Simulation summary

## Co4 Ni1 Pt1 (P6/mmm, no. 191), (11-20)-oriented surface, t_film = 4.0 Å
PBEsol+DMFT results
maximum long-time d-shell magnetic moment in the paramagnetic phase: 1.526 μ_B
maximum short-time (τ = 0) d-shell moment: 1.859 μ_B
ratio of the quasiparticle effective mass to the band mass: 4.254

## Co2 Ni1 Ru1 (P3m1, no. 156)
PBEsol+DMFT results
maximum long-time d-shell magnetic moment in the paramagnetic phase: 0.881 μ_B
maximum short-time (τ = 0) d-shell moment: 1.662 μ_B

## MnFeAs (P-62m), (10-10) surface, 16.1 Å film
PBEsol+DMFT results
maximum long-time d-shell magnetic moment in the paramagnetic phase: 3.582 μ_B
maximum short-time (τ = 0) d-shell moment: 3.719 μ_B

## Fe4 Mn1 (Fmmm, no. 69), (010)-oriented surface, t_film = 5.9 Å
PBEsol+DMFT results
maximum long-time d-shell magnetic moment in the paramagnetic phase: 2.818 μ_B
maximum short-time (τ = 0) d-shell moment: 3.209 μ_B

## Fe2 Ni3 Pd1 Pt2 (C2/m, no. 12)
PBEsol+DMFT results
maximum long-time d-shell magnetic moment in the paramagnetic phase: 2.763 μ_B
maximum short-time (τ = 0) d-shell moment: 2.931 μ_B

## huntite-type LaFe₃B₄O₁₂, neutral iron-site vacancy, 40-atom supercell
PBEsol+DMFT results
remark: not the ground state
maximum long-time d-shell magnetic moment in the paramagnetic phase: 4.683 μ_B
maximum short-time (τ = 0) d-shell moment: 4.712 μ_B

## stannite Cu₂CoSnSe₄, bismuth-for-tin substitution, site fraction 1/4
PBEsol+DMFT results
maximum long-time d-shell magnetic moment in the paramagnetic phase: 2.828 μ_B
maximum short-time (τ = 0) d-shell moment: 2.880 μ_B

## Co2 Ir1 (C2/m, no. 12), (001)-oriented surface, t_film = 17.5 Å
PBEsol+DMFT results
maximum long-time d-shell magnetic moment in the paramagnetic phase: 0.922 μ_B
maximum short-time (τ = 0) d-shell moment: 1.687 μ_B
ratio of the quasiparticle effective mass to the band mass: 2.027

## Fe5Si3 (P63/mcm), Li substituting for Fe (8-fold site), 5% Li
PBEsol+DMFT results
maximum long-time d-shell magnetic moment in the paramagnetic phase: 0.837 μ_B
maximum short-time (τ = 0) d-shell moment: 1.896 μ_B

## Fe2 Mn1 Ni1 (I4/mmm, no. 139), (100)-oriented surface, t_film = 6.9 Å
PBEsol+DMFT results
maximum long-time d-shell magnetic moment in the paramagnetic phase: 3.642 μ_B
maximum short-time (τ = 0) d-shell moment: 3.772 μ_B

## Mn1 Pt2 Se6 (C2/m, no. 12)
PBEsol+DMFT results
maximum long-time d-shell magnetic moment in the paramagnetic phase: 3.421 μ_B
maximum short-time (τ = 0) d-shell moment: 3.626 μ_B

## MgVI4 (P2/m), sheet, 1 layer
PBEsol+DMFT results
maximum long-time d-shell magnetic moment in the paramagnetic phase: 3.021 μ_B
maximum short-time (τ = 0) d-shell moment: 3.109 μ_B

## C2 Cr3 Mo3 N10 W6 (Cm, no. 8)
PBEsol+DMFT results
maximum long-time d-shell magnetic moment in the paramagnetic phase: 0.373 μ_B
maximum short-time (τ = 0) d-shell moment: 1.935 μ_B
ratio of the quasiparticle effective mass to the band mass: 1.217

## D03 Fe₃Ge
PBEsol+DMFT results
maximum long-time d-shell magnetic moment in the paramagnetic phase: 2.406 μ_B
maximum short-time (τ = 0) d-shell moment: 2.648 μ_B

## Fe1 Mn3 Si4 (R3, no. 146)
PBEsol+DMFT results
maximum long-time d-shell magnetic moment in the paramagnetic phase: 0.549 μ_B
maximum short-time (τ = 0) d-shell moment: 1.908 μ_B

## C3 N3 V2 Zr4 (P3m1, no. 156)
PBEsol+DMFT results
maximum long-time d-shell magnetic moment in the paramagnetic phase: 1.381 μ_B
maximum short-time (τ = 0) d-shell moment: 2.123 μ_B

## Al2 Fe1 Pd1 (P4/mmm, no. 123)
PBEsol+DMFT results
maximum long-time d-shell magnetic moment in the paramagnetic phase: 0.138 μ_B
maximum short-time (τ = 0) d-shell moment: 1.595 μ_B
ratio of the quasiparticle effective mass to the band mass: 1.202

## Cr3 Fe2 Mo1 (Amm2, no. 38)
PBEsol+DMFT results
maximum long-time d-shell magnetic moment in the paramagnetic phase: 1.479 μ_B
maximum short-time (τ = 0) d-shell moment: 2.200 μ_B

## Co1 S4 Ti2 (C2/m, no. 12), (010)-oriented surface, t_film = 8.3 Å
PBEsol+DMFT results
maximum long-time d-shell magnetic moment in the paramagnetic phase: 1.065 μ_B
maximum short-time (τ = 0) d-shell moment: 1.633 μ_B
ratio of the quasiparticle effective mass to the band mass: 2.147

## Al1 Cu3 Nb2 (P6₃/mmc, no. 194)
PBEsol+DMFT results
maximum long-time d-shell magnetic moment in the paramagnetic phase: 0.408 μ_B
maximum short-time (τ = 0) d-shell moment: 1.804 μ_B

## Co3 Ta1 (I4/mmm, no. 139), (100)-oriented surface, t_film = 3.6 Å
PBEsol+DMFT results
maximum long-time d-shell magnetic moment in the paramagnetic phase: 0.807 μ_B
maximum short-time (τ = 0) d-shell moment: 1.576 μ_B
ratio of the quasiparticle effective mass to the band mass: 2.170

## Heusler TiFe₂Si, (110)-oriented surface, t_film = 4.0 Å
PBEsol+DMFT results
maximum long-time d-shell magnetic moment in the paramagnetic phase: 0.661 μ_B
maximum short-time (τ = 0) d-shell moment: 1.843 μ_B
ratio of the quasiparticle effective mass to the band mass: 1.832

## FeRhS4 (P21/c), (010) surface, 11.0 Å film
PBEsol+DMFT results
maximum long-time d-shell magnetic moment in the paramagnetic phase: 0.849 μ_B
maximum short-time (τ = 0) d-shell moment: 1.705 μ_B
ratio of the quasiparticle effective mass to the band mass: 2.098

## Al3 Co3 Ni1 (R3m, no. 160)
PBEsol+DMFT results
maximum long-time d-shell magnetic moment in the paramagnetic phase: 0.682 μ_B
maximum short-time (τ = 0) d-shell moment: 1.536 μ_B